First-principles data

- sphalerite-structure AlN:(Sr,Zr) with 16.7 at.% Sr and 16.7 at.% Zr relative to all cations, no applied stress, one SQS realization with cell contents Al32Sr8Zr8N48: r²SCAN+rVV10 effective coordination number of Al 3.9, mean bond length of Al 1.916 Å, effective coordination number of Zr 4.0, mean bond length of Zr 2.081 Å, effective coordination number of Sr 4.0, mean bond length of Sr 2.423 Å
- N on O's site in amorphous In-Ga oxide (In:Ga = 2:1), at an O site originally bonded to Ga at 1.90 Å, In at 2.03 Å, In at 2.18 Å: DFT-r2SCAN (remark: a learned potential made the glass; not checked against measurements, and a related check on crystals missed; the RPA puts such levels lower in energy; one site in one model) transition level below conduction band (+1/-1) -0.02 eV
- gaseous La(SMe)3, name: tris(methanethiolato)lanthanum: ωB97X-D3(BJ) Hirshfeld charge on the La atom 0.74 e, Hirshfeld charge on each methanethiolato ligand -0.25 e
- diamond cubic Si (Fd-3m), interstitial Mn, net spin 5 μB at charge +2 and 4 μB at charge +1: DFT-HSE06 (remark: such values missed their lab check) relaxation energy (charge +2, from the geometry of charge +1) 0.08 eV, Huang Rhys factor (charge +2, from the geometry of charge +1) 3.0, effective phonon energy (charge +2, along the +2/+1 configuration coordinate) 28 meV, relaxation energy (charge +1, from the geometry of charge +2) 0.08 eV, Huang Rhys factor (charge +1, from the geometry of charge +2) 2.7, effective phonon energy (charge +1, along the +2/+1 configuration coordinate) 28 meV
- Ni(Me-amd)2 adsorbed on Ni(111), Me-amd: N,N'-dimethylacetamidinate: detailed balance with unit sticking on r²SCAN+rVV10//rev-vdW-DF2 (remark: the same calculation in rev-vdW-DF2 missed its lab check on binding energies) log10 of the desorption rate constant in s⁻¹ (200 °C) -15.9, log10 of the desorption rate constant in s⁻¹ (300 °C) -8.9, log10 of the desorption rate constant in s⁻¹ (400 °C) -4.0
- single gas-phase pair of neutral Ni and Pd atoms, minimum-energy electronic state among those found: scalar-relativistic r²SCAN energy of the next electron configuration found above the lowest (0.9 Å apart) 0.30 eV, energy of the next electron configuration found above the lowest (1 Å apart) 0.35 eV, energy of the next electron configuration found above the lowest (1.1 Å apart) 0.35 eV, energy of the next electron configuration found above the lowest (1.2 Å apart) 0.33 eV, energy of the next electron configuration found above the lowest (1.3 Å apart) 0.28 eV, energy of the next electron configuration found above the lowest (1.4 Å apart) 0.10 eV
- the reaction 3/2 MoSi2(s) + MoO2Br2(g) → 1/2 Mo5Si3(s) + SiO2(s) + 1/2 SiBr4(g): RPBE//rev-vdW-DF2 (remark: this method missed its lab check, putting depositions too far uphill) electronic reaction energy -2.99 eV, reaction free energy with each gas at 1 bar (200 °C) -2.32 eV, reaction free energy with each gas at 1 bar (300 °C) -2.19 eV, reaction free energy with each gas at 1 bar (400 °C) -2.07 eV
- adsorbed HBr on β-phase Mo2N(001) with a mixed Mo–N termination: detailed balance with unit sticking on rev-vdW-DF2 (remark: this method missed its lab check on binding energies; some starts fell apart, so it may be short-lived) log10 of the desorption rate constant in s⁻¹ (200 °C) 9.2, log10 of the desorption rate constant in s⁻¹ (300 °C) 10.1, log10 of the desorption rate constant in s⁻¹ (400 °C) 10.7
- Y/Ta co-substituted Pca2₁ ZrO2 (Y on 6.25% of cation sites, Ta on 6.25% of cation sites), (001) growth plane, +2% biaxial strain, disorder represented by a single quasi-random Zr28Y2Ta2O64 supercell: DFT-PBEsol (remark: not checked against measurements) lattice constant a 5.366 Å, lattice constant b 5.160 Å, lattice constant c 5.019 Å
- bare AlN(10-10), surface Al atom (bonded to 3 N, and to C of the adsorbate; 0.1 Å below the adsorbate-free surface's top heavy atom) beside intact adsorbed CO, coverage 1.08 per nm²: r²SCAN ΔSCF on r²SCAN+rVV10 geometries (remark: its lab check passed, but had no case like this; its calibration, in a metal, may not carry over) core-level Al 2p3/2 binding energy (from the vacuum level of the adsorbate-free surface, calibrated to one measured line) 78.11 eV
- substitutional Sn at the Al site of the Σ5 (310)[001] symmetric tilt grain boundary in CsCl-type RuAl, one solute per 0.84 nm² of boundary area: DFT-r2SCAN (remark: not checked against measurements) segregation energy from a substitutional site in bulk RuAl (negative if bound) (most stable site) -0.05 eV
- adsorbed Al cluster of size n = 3 on W(110), most stable structure located, not reacted with the substrate: RPBE (remark: the same calculation in r2SCAN+rVV10 missed its lab check) binding energy per atom against isolated adatoms (positive if bound) 0.24 eV, energy to detach one atom as an isolated adatom 0.38 eV, energy per atom relative to the bulk metal -0.65 eV, binding energy per atom against free atoms (positive if bound) 3.81 eV
- amorphous In-Zn oxide (In:Zn = 2:1), O atom (neighbours Zn at 2.01 Å (which has 4 O), In at 2.09 Å (3 O), In at 2.19 Å (5 O), In at 2.40 Å (6 O); 4.26 Å from the defect) at an O vacancy (charge +1; the missing O was bonded to 1 In and 3 Zn; nearest metals Zn at 1.9 Å, Zn at 2.4 Å, In at 2.4 Å, Zn at 2.5 Å and In at 3.3 Å): HSE06 on r²SCAN geometries (remark: a learned potential made the glass; this form is never the stable one in HSE06) net s spin on the atom (in its PAW sphere) 0.005 electrons, net p spin on the atom (in its PAW sphere) 0.060 electrons
- interstitial O in amorphous In-Ga-Zn oxide (In:Ga:Zn = 3:1:1), at a site where it rests at charge 0 as a peroxide ion, with O bonded to In at 2.19 Å, In at 2.25 Å, and O bonded to Zn at 2.05 Å, In at 2.23 Å: HISS (remark: a learned potential made the glass; not checked against measurements, and a related check on crystals missed; a single hole may be bound too weakly; one site in one model; includes a lasting rearrangement of the glass) transition level below conduction band (-1/-2) 1.48 eV, transition level above valence band (-1/-2) 1.60 eV
- wurtzite GaN with Sc on 25% of the cation sites, (0001) film at +1% biaxial strain, one quasi-random Ga36Sc12N48 cell: r²SCAN+rVV10 density 5.308 g/cm³, effective polar phonon frequency (perpendicular to c) 532 cm-1, effective polar phonon frequency (along c) 464 cm-1
- non-crystalline InGaZnO4 formed by cooling at 3 kelvin per picosecond, Zn atom (bonded to 4 O; 3.23 Å from the defect) at interstitial H (charge -1; as H on metal; nearest metals Zn at 1.7 Å, Zn at 1.9 Å, In at 2.2 Å, Ga at 2.7 Å and Ga at 3.1 Å): LAK on r²SCAN geometries (remark: such values missed their lab check; a learned potential made the glass; usually not the lowest form at this charge; includes a lasting rearrangement of the glass) quadrupole coupling C_Q of ⁶⁷Zn -20.3 MHz